Computed values

Crystal & Space group & Method & Volumetric mass density [g/cc] & Mean nearest-neighbor separation [Å] & a [Å] & Cell length b [Å] & Lattice parameter c [Å] & ⟨d$_{NN}$⟩ (Nb site, 12-fold coordination) [Å] \\
\hline
NbCoNiCu & Pmmm, no. 47 & DFT-PBEsol & 9.349 & 2.491 & 3.400 & 3.642 & 3.931 & 2.590 \\